formula & symmetry & case & theory & electron work function [eV] \\
\hline
orthorhombic Hf$_{2}$ZrCN$_{2}$(001) surface & Immm & film thickness 9.7 Å & DFT-HSE06 & 2.7 \\
TiGeTe4 & - & neutral Ti vacancy in a sheet, 36-atom cell & DFT-PBEsol & 4.6 \\
orthorhombic CoGa$_{2}$(001) surface & Cmcm & film thickness 22.4 Å & r²SCAN+rVV10 & 4.4 \\
SrCuNiP2 & I-4m2 & (100) surface, 12.0 Å film & DFT-HSE06 & 3.4 \\
BaIrPtGa2 & P4/nmm & (100) surface, 4.4 Å film & DFT-PBEsol & 3.2 \\
hexagonal Pd$_{2}$Bi(10$\bar{1}$0) surface & P$\bar{6}$2m & film thickness 20.0 Å & HSEsol & 4.5 \\
hexagonal Ru$_{3}$Ir(10$\bar{1}$0) surface & P6$_{3}$/mmc & film thickness 9.3 Å & DFT-r2SCAN & 5.1 \\
monoclinic AgSbTe$_{2}$(010) surface & C2/m & film thickness 6.5 Å & DFT-r2SCAN & 4.7 \\
hexagonal Pd$_{6}$Ge$_{2}$As(10$\bar{1}$0) surface & P$\bar{6}$2m & film thickness 5.9 Å & DFT-r2SCAN & 4.6 \\
tetragonal Rh$_{3}$Cu(100) surface & I4/mmm & film thickness 9.3 Å & DFT-PBEsol & 5.1 \\
monoclinic RuBiAs(010) surface & P2$_{1}$/c & film thickness 9.7 Å & DFT-r2SCAN & 4.5 \\
Ta3C2 & R-3c & (0001) surface, 9.9 Å film & DFT-r2SCAN & 5.0 \\
ScZrSe & - & (101) film, around 10 Å in thickness, indices relative to the ordered structure's axes, outermost Sc exchanged for Ga & DFT-r2SCAN & 4.1 \\
tetragonal LaAuAgGe$_{2}$(100) surface & I$\bar{4}$m2 & film thickness 8.7 Å & r²SCAN+SOC & 3.7 \\
Pd4Au4Ag & I4/mmm & (100) surface, 8.4 Å film & DFT-r2SCAN & 5.1 \\
tetragonal V$_{3}$Si$_{2}$(100) surface & P4/mbm & film thickness 12.6 Å & DFT-r2SCAN & 4.5 \\